{"formula": "half-Heusler NaZnSb", "xc": "GGA-PBEsol", "polycrystalline longitudinal sound velocity [km/s]": 3.953, "transverse sound velocity v_t of the polycrystalline aggregate [km/s]": 2.304, "Debye temperature (elastic) [K]": 268.9}